First-principles data

Compound & Space group & System & Functional & Remark & Formation enthalpy [eV per atom] \\
\hline
MoW$_3$NbC$_5$ & P3m1 & - & DFT-HSE06 & doubtful: it includes the strain energy of another functional's geometry & -0.20 \\
Zn$_4$Mg$_3$S$_7$ & R3m & - & AM05 & doubtful: it includes the strain energy of another functional's geometry & -0.98 \\
V$_2$NbS$_3$ & R32 & - & DFT-r2SCAN & - & -1.01 \\
LiZn2AlSe4 & I-4 & - & DFT-r2SCAN & - & -1.04 \\
AgBa$_2$As & Fm$\bar{3}$m & - & DFT-r2SCAN & - & -0.87 \\
Ni$_3$IrSc$_2$ & R$\bar{3}$m & - & DFT (LDA) & - & -0.66 \\
ordered Cd$_{0.25}$Zn$_{0.75}$Se & P$\bar{4}$3m & - & PET-MAD-S 1.6 (machine-learned potential) & - & -0.83 \\
B$_6$As$_3$PSb$_2$ & P1 & - & optB86b-vdW & doubtful: it includes the strain energy of another functional's geometry & 0.09 \\
Mg$_2$Na$_2$SbAs & P4/nmm & 2/2 superlattice & DFT-r2SCAN & - & -0.71 \\
C2Br4S2 & P21/c & - & mBEEF & doubtful: it includes the strain energy of another functional's geometry & 0.19 \\
GaY$_2$La & P4/mmm & - & rev-vdW-DF2 & - & -0.32 \\
ordered In$_{1.5}$Al$_{0.5}$O$_3$ & R$\bar{3}$ & - & DFT-PBEsol & - & -1.99 \\
Hf2TiS3Se3 & P3m1 & - & MACE-MPA-0 (machine-learned potential) & doubtful: it includes the strain energy of another functional's geometry & -1.36 \\
ScLaO$_3$ & P6$_3$/mmc & - & DFT-HSE06 & - & -3.60 \\
SnZn$_2$SiAs$_4$ & I$\bar{4}$2m & - & r2SCAN+SOC & - & -0.26 \\
BeRbBr$_3$ & Cmc2$_1$ & - & r2SCAN-L & - & -1.57 \\
ZrTaGa & Imma & - & DFT-r2SCAN & - & -0.36 \\
Sn$_2$CdZnMg$_2$O$_8$ & Imm2 & - & DFT-HSE06 & - & -1.91 \\
Sr$_2$GeI$_6$ & R$\bar{3}$m & - & optB88-vdW & - & -1.88 \\
Al$_2$Ga$_3$As$_4$Sb & Imm2 & - & DFT-r2SCAN & - & -0.45 \\
MgLi$_2$Br$_2$Cl$_2$ & Cmmm & - & BLYP & doubtful: it includes the strain energy of another functional's geometry & -1.78 \\
Pb$_3$Sn$_3$Si$_4$Ge$_2$ & Cm & - & DFT-HSE06 & - & 0.22 \\
W2Mo2Ru3Pt & Cmm2 & - & DFT (LDA) & doubtful: it includes the strain energy of another functional's geometry & -0.07 \\
Mg$_2$Si$_2$P$_2$SbAs & P1 & - & DFT-r2SCAN & - & -0.37 \\